Simulation summary

Compound  Space group  Functional  Result
ZrGe  Fm-3m  PET-OMat-S (machine-learned potential)  G_VRH 37.86 GPa; VRH-averaged elastic modulus E 101.5 GPa; single-crystal elastic constant C11 254.9 GPa; single-crystal elastic constant C12 31.45 GPa; single-crystal elastic constant C44 14.54 GPa
trigonal InNiPdSn  P3m1, No. 156  PBEsol  E_f -0.01 eV/atom